- CsCoO2 in Cmce: PBEsol+DMFT at 600 K, paramagnetic largest instantaneous local moment along one axis by DMFT 3.66 μB, paramagnet's largest lasting local moment along one axis by DMFT 3.6 μB, gap of the paramagnet by DMFT 2.1 eV
- PbCdF6 in R-3: r2SCAN+rVV10 formation energy -2.27 eV per atom
- CoRhTe2I2 in Cm: r2SCAN+rVV10 density 6.85 g/cm³, energy above competing phases 78 meV/atom, cohesive energy 3.40 eV/atom
- NiCoTa2Te2 in R3m: r2SCAN+rVV10 volume 21.4 Å³ per atom
- Ti2AgZn in I4/mmm, no spin: r²SCAN density 6.97 g/cm³, cohesive energy 3.45 eV/atom, states at Fermi level 1.17 per eV per atom
- KMnVO4 in P321: r2SCAN+U magnetic moment 0.00 μB per atom
- CsHg4Cl5 in C2/m: r2SCAN+rVV10 magnetic moment 0.00 μB per atom
- Li2CaPb in Fm-3m: PBE formation energy -0.42 eV per atom